| Formula | Case | Functional | Remark | Typical distance from Si to the nearest atom of the same element [angstrom] | Typical d(Si–nearest Cr) [angstrom] | Typical distance from Cr to the nearest atom of the same element [angstrom] |
|---|---|---|---|---|---|---|
| amorphous Cr3Si | melt-quenched, begun with parallel moments | PBEsol | from only one cell; a learned potential made the glass | 2.51 | 2.34 | 2.29 |